When Au3Zn (Cmmm) is calculated with optB88-vdW, the DOS near E_F (about ±0.2 eV) is 0.316 states/eV per atom and the ⟨v_F⟩ is 9.098 10⁵ m/s.